Computed values

compound & space group & system & method & remark & result \\
\hline
cubic ordered In0.75Al0.25As & P-43m & Ag at the In position (Ag(In)), ordered phase of the alloy & HSE06 & - & highest stable charge 0.00 e \\
anatase TiO2 & I41/amd & Br on O's site & r²SCAN & - & distance from the Br atom to its nearest neighbour, O (charge +5) 1.97 Å; displacement of the Br atom from the lattice site (charge +5) 2.68 Å \\
Sb ad-cluster of 2 atoms on Ir(111) & - & lowest-energy 2D structure, lying flat & r2SCAN+rVV10 & - & shortest Sb-Sb distance within the cluster 3.53 Å; shortest distance to a surface Ir atom 2.59 Å; net Bader charge on the cluster 1.13 e; net Hirshfeld spin moment on the cluster 0.0 μB; adhesion energy against the free cluster frozen in this shape (positive if bound) 8.66 eV \\
monoclinic HfO2 & - & Al at the Hf position paired with a Li interstitial defect (Al(Hf)–Li(i)), charge +1, spin 1/2, about C1 symmetry, nucleus: Hf with 7 O at 2.06 to 2.21 Å, 3.19 Å from the atom with the most spin & PBEsol on HSE06 geometries & the isotropic part lacks core polarization & isotropic ¹⁷⁷Hf hyperfine coupling a -7.60 MHz; axial ¹⁷⁷Hf hyperfine coupling b (A∥ = a + 2b) -0.33 MHz \\
cubic Cu & Fm-3m & Co impurity on the (111) surface, Co substituting for a surface-layer Cu atom at the foot of the close-packed B-type step (triangular microfacet) on unreconstructed vicinal (332), terrace width 11.7 Å, one Co per 7.6 Å of step & LDA on rescaled PBEsol geometries & - & magnetic moment of Co 0.6 μB \\
4H-SiC & - & Au at the Si position (Au(Si)), 4H, Si(h) site, neutral charge state, 3 unpaired electrons & HSE06 (partly with r2SCAN force constants) + T-matrix & not checked against measurements; leaves out scattering by the defect's spin or reorientation; from a small supercell, whose images affect the defect strongly & lowest resonant phonon-scattering frequency (sharp or broad, from the scattering phase shifts) 2.9 THz \\
glassy La2Si2O7 & - & reaction Si-O + CH3OH → Si-OCH3 + H-O of one molecule with one Si-O bond, at one 1.63 Å bond picked for a low transition state and for a low product, with the attacked Si bonded to 4 O, and the leaving O to 1 Si and 2 La at angles of 100° and 130° to the bond & transition-state theory on r2SCAN+rVV10 & not checked against measurements; a learned potential made the glass; other bonds change too; may be several orders of magnitude too high; the search is unsure in glasses with a metal; the highest of 2 saddles; includes the molecule's move from another atom, where it may react more easily; no tunnelling or back reaction & log10 of the rate constant in s⁻¹ (once the molecule is beside the bond, 25 °C) 10.4 \\
α-Al2O3 & - & Hg at the Al position (Hg(Al)), net spin moment: 1 μB for charge 0, 0 μB for charge -1 & DD-r2SCAN & such values missed their lab check & relaxation energy (charge 0, from the geometry of charge -1) 1.22 eV; Huang Rhys factor (charge 0, from the geometry of charge -1) 41; effective phonon energy (charge 0, along the 0/-1 configuration coordinate) 22 meV; relaxation energy (charge -1, from the geometry of charge 0) 1.38 eV; Huang Rhys factor (charge -1, from the geometry of charge 0) 51; effective phonon energy (charge -1, along the 0/-1 configuration coordinate) 21 meV \\
Zr2Si & I4/mcm & 0.2 at.% excess Zr & r2SCAN + transition-state theory with r2SCAN vibrations & this method missed its lab check on diffusion in compounds; a lower path may exist & prefactor of the net-transport (not tracer) diffusivity of whole formula units (in the basal plane) 2 cm²/s \\
a-In-Ga-O (cation ratio In:Ga = 2:1) & - & O atom (bonded to 3 In and 1 Ga; 3.63 Å from the defect) at interstitial H (charge -1; as a hydroxyl; nearest metals Ga at 2.4 Å, In at 2.7 Å, In at 2.8 Å, Ga at 2.8 Å and In at 3.0 Å) & HSE06 on r2SCAN geometries & such values missed their lab check; a learned potential made the glass; it may ionize in a larger cell; metals trap two of the electrons, and in HSE06 such forms are almost never as stable as charge +1 & quadrupole coupling C_Q of ¹⁷O 3.36 MHz \\
Ga-site vacancy with H added, near the interface of Al2O3 on GaN(0001) & - & at a depth of 3.4 Å in GaN, measured from interface 1 between its Ga face (0001) and Al2O3 & TASK & one site in one model; a metastable level in HSE06; the same calculation in HSE06 missed its lab check & transition level above valence band of GaN (+1/0) 0.00 eV; transition level above valence band of GaN (0/-1) 0.82 eV \\
AlN(10-10) fully covered with Al-NH2 and N-H groups (one NH2 per top Al, one H per top N) & - & surface N atom (bonded to H and Al, and to Si of the adsorbate; accepting an H bond from N, donating an H bond to N; level with the adsorbate-free surface's top heavy atom) beside the adsorbed product of the step N-H* + SiH3(NiPr2) → N-SiH3* + HNiPr2, θ = 1.08 nm⁻² & r2SCAN on r2SCAN+rVV10 geometries & the product may have lower forms & Bader charge of N (ground state) -1.99 e; Bader charge of N (with the core hole, counting its charge) -1.56 e \\
AlAs & - & Be at the Al position paired with Si at the Al position (Be(Al)–Si(Al)), charge 0, atom: Be with 4 As at 2.29 to 2.35 Å, part of the defect & HSE06 ΔSCF on r2SCAN geometries & such values missed their lab check, which had only other elements; one k-point can split like atoms by about 0.3 eV & core-level Be 1s binding-energy shift (relative to Be on Al's site at charge -1) 0.37 eV \\
clean GaAs(110) & - & neutral Mg atom on Ga's site, 1.35 nm² cell & r2SCAN+rVV10 & - & mean length of the Mg atom's bonds to the host (in the top atomic layer) 2.57 Å; mean length of the Mg atom's bonds to the host (in the second atomic layer) 2.59 Å; mean length of the Mg atom's bonds to the host (in the third atomic layer) 2.55 Å; mean length of the Mg atom's bonds to the host (in the fourth atomic layer) 2.53 Å; mean length of the Mg atom's bonds to the host (in the sixth atomic layer) 2.54 Å \\
gas-phase proton-transfer reaction W(NH2)3Cl3 + NH3 → W(NH2)4Cl2 + HCl & - & - & r2SCAN-D4//ωB97X-D3(BJ) & the same calculation in ωB97M-V missed its lab check on activation energies & transition-state enthalpy at 298 K (relative to the separated reactants, singlet path, step 2 of 2) 30.5 kJ/mol \\
adsorbate-free wurtzite-type ZnO(10-10) & - & etch step *ZnCl + HCl(g) → *ZnCl-Cl + H (on 1 O), where Cl is shared with Zn (HCl splitting its H-Cl bond; once the site has reacted with 1 HCl), periodic slab with a lateral area of 1.34 nm² & HSE06-D3(BJ)//r2SCAN+rVV10 & not checked against measurements & reaction energy (from the separated reactants to the product) -2.04 eV \\
SiH2Cl2 adsorbed on Ni/Si-terminated NiSi(111) precovered with 1.3 iPr-amd per nm² & - & 1.54 nm² cell, iPr-amd: N,N'-diisopropylacetamidinate & RPBE//rev-vdW-DF2 & the same calculation in rev-vdW-DF2 missed its lab check on clean surfaces & adsorption energy (negative if bound) 0.31 eV \\
Ti(N(CH3)2)4 adsorbed on Si/Ti-terminated Ti5Si3(0001) & - & - & detailed balance with unit sticking on optB88-vdW//rev-vdW-DF2 & the same calculation in rev-vdW-DF2 missed its lab check on binding energies & log10 of the desorption rate constant in s⁻¹ (200 °C) -11.6; log10 of the desorption rate constant in s⁻¹ (300 °C) -5.6; log10 of the desorption rate constant in s⁻¹ (400 °C) -1.4 \\
hydrogen transfer from adsorbed SiH3Br to the Si-terminated HfSi(210) surface (b < c < a setting) to form adsorbed SiH2Br & - & - & r2SCAN+rVV10//rev-vdW-DF2 & not checked against measurements & reaction energy (each species adsorbed separately) 0.09 eV \\
cubic Nb & Im-3m & Cl interstitial at the 1/2⟨111⟩ screw dislocation, slip vector 1/2⟨111⟩, line sense along ⟨111⟩, one defect per 8.5 Å of dislocation length & PBEsol & - & distance from Cl to its nearest atom (at the core) 2.34 Å; Löwdin charge of Cl (at the core) 0.40 e; distance of its best site from the core's centre 1.4 Å; excess Voronoi volume of its best site in the clean core 2.1 % \\
Si4O5N2-on-silicon system with (001) substrate orientation & - & Si atom (bonded to 1 O at 1.62 Å, 2 N at 1.70 to 1.77 Å and 1 S at 2.12 Å; bonded to the added S; 3.6 Å into the amorphous Si4O5N2 from the interface) at an N dangling bond (backed by two Si) with S in place of the N (charge 0; 4.0 Å into the amorphous Si4O5N2 from the interface) in a stack & PBEsol ΔSCF on HSE06 geometries & atoms' shifts narrowly missed their lab check; one small model of the interface; the frozen core made Si's shifts 12% too large in test molecules; includes this model's interface dipole & core-level Si 2p binding-energy shift (relative to the mean line inside the Si without the defect) 2.59 eV; initial-state part of the Si 2p shift (relative to the mean line inside the Si without the defect) 1.15 eV; final-state (screening) part of the Si 2p shift (relative to the mean line inside the Si without the defect) 1.44 eV \\
bare m-ZrO2(-111) surface & - & ordered monolayer of the thiol C6H5F9S (R-SH → RS* + H*, R = 1H,1H,2H,2H-perfluorohexyl, H* on a surface anion), 2.25 molecules/nm², 1 per cell & rev-vdW-DF2 & this kind of calculation missed its lab check & monolayer thickness (from the uncoated surface's top atom to the molecules', not counting H) 6.4 Å \\
amorphous In-Ga-Zn oxide (In:Ga:Zn = 2:1:3) & - & O atom (bonded to 2 In and 1 Ga at 1.84 to 2.31 Å), defect-free, quenched sample 6 & HSE06 on r2SCAN geometries & such values missed their lab check; a learned potential made the glass; the sign means little, as η is near 1 & quadrupole coupling C_Q of ¹⁷O -5.16 MHz \\
the reaction TiI4* → TiI3* + I* on Al-terminated γ-TiAl(110) precovered with 17.5 Al per nm² & - & 1.37 nm² cell & rev-vdW-DF2 & this method missed its lab check on clean surfaces' barriers; it binds differently on the clean surface; DFT didn't follow the whole path; the clean surface's value is doubtful & energy of the transition state less that on the clean surface, both relative to the gas -1.18 eV \\
a parallel bilayer of CdI2-type ZnCl2 on PtS2 sliding from AbC AbC to AbC BcA stacking & - & sites lettered from the bottom, anions in capitals, strained to a common lattice & LDA & not checked against measurements; the LDA lacks long-range dispersion & interlayer binding energy (in AbC BcA stacking) 8.40 meV/Å² \\
interstitial H near the SiO2/GaN(1-100) interface & - & 3.5 Å inside a-SiO2 from interface 2, coordinated by 1 O (q = +1) or 1 Si (q = -1) & HSE06 & one site in one model; its depth differs with its charge; this method missed its lab check & transition level above valence band of GaN (+1/-1) 3.00 eV; transition level below conduction band of GaN (+1/-1) 0.21 eV; transition level above valence band of amorphous SiO2 (+1/-1) 4.16 eV; transition level below conduction band of amorphous SiO2 (+1/-1) 3.31 eV \\
the aqueous cleavage of the Zr-O bond of Zr(OSiH3)2(OH)-OSiH3 (a cluster model of a silicate of Zr) by HCl & - & 3 further explicit waters, etchant at 1 mol/L, its parts already together, a path on which the metal first binds the new group & ωB97M-V/SMD//B3LYP-D4 & this method missed its lab check; includes the metal's uptake of water; the metal may hold too few waters; forms with a further bridge, which can be much lower, were left out & Gibbs energy of the reactant complex relative to the separated reactants (25 °C) -72.0 kJ/mol; Gibbs energy of the first transition state relative to the separated reactants (Zr-Cl forms, 25 °C) -35.9 kJ/mol; Gibbs energy of the first intermediate relative to the separated reactants (with the bond whole and a new group other than water on the metal, 25 °C) -71.5 kJ/mol; Gibbs energy of the second transition state relative to the separated reactants (3 H transfers, 25 °C) -20.6 kJ/mol; Gibbs energy of the second intermediate relative to the separated reactants (with the bond whole and a new group other than water on the metal, 25 °C) -39.9 kJ/mol; Gibbs energy of the third transition state relative to the separated reactants (Zr-O breaks, 25 °C) -19.4 kJ/mol \\
dissociation of adsorbed SiH2I2 into adsorbed SiHI2 and adsorbed H on Ni-terminated δ-Ni2Si(100), axes ordered b < a < c, at a CH2CHCH2 precoverage of 2.9 nm⁻² & - & simulation cell of 1.05 nm² in the surface plane & rev-vdW-DF2 & not checked against measurements; the layer rearranges into a higher form than its reference, and a lower one may exist; it may split as it lands & reaction energy (each species adsorbed separately) -0.48 eV \\
glassy CaMgSi2O6 & - & one Ar atom, energetically preferred site in one glass model, centered 1.71 Å from the nearest atom of the unperturbed network, closest approach Ar–O at 2.68 Å & r2SCAN on r2SCAN+rVV10 geometries & not checked against measurements; a learned potential made the glass; bonds of the glass change & solution energy (from the free gas, negative if bound) 1.02 eV \\
ordered Hf0.5Zr0.5O2 & Pc & Y at the Zr position (Y(Zr)), polar orthorhombic phase, Hf and Zr in alternate (001) planes, charge 0, spin 1/2, about C1 symmetry, nucleus: Zr with 7 O at 1.98 to 2.27 Å, 3.12 Å from the atom with the most spin & PBEsol on HSE06 geometries & a lower, rearranged state exists & quadrupole coupling eQVzz/h of ⁹¹Zr 26.4 MHz; net spin on the atom (in its Voronoi cell) -0.005 electrons \\
vacuum-separated Hf0.5Zr0.5O2 (111) slab containing 6 cation planes and constructed from the non-centrosymmetric orthorhombic structure (space group Pca2_1) & - & polar axis c, Hf and Zr in alternate planes, with 1 × (OH⁻ added on the positive face and H⁺ added on the negative face), doped with 2 Gd for Hf and 1 O vacancy per 45 Å² cell, dopants in the outermost cation layer at the polarization's positive face & r2SCAN+rVV10 & not checked against measurements; includes a lasting rearrangement of the host & mean effective coordination number of Gd 6.1; mean bond length of Gd 2.320 Å; mean Bader charge of Gd 2.13 e; shortest distance from Gd to Gd 3.53 Å; shortest distance from Gd to O vacancy 3.46 Å; mean change in the bond vectors far from the dopants 0.00 Å \\
rutile GeO2 & P42/mnm & Co on Ge's site, charge -2, spin 3/2, about D2h symmetry, nucleus: O with 2 Ge at 1.81 Å and 1 Co at 2.01 Å, 2.01 Å from the atom with the most spin, mean of 2 alike & HSE06 & - & principal ¹⁷O hyperfine value (smallest in size) -18.9 MHz; principal ¹⁷O hyperfine value (middle in size) -20.9 MHz; principal ¹⁷O hyperfine value (largest in size) -25.7 MHz; core-polarization part of the isotropic ¹⁷O hyperfine coupling 1.25 MHz \\